| formula | space group | theory | electronic density of states near the Fermi level (within about 0.2 eV) [states/eV per atom] |
|---|---|---|---|
| ZrOTe | P63mc | LDA (VWN) | 0.289 |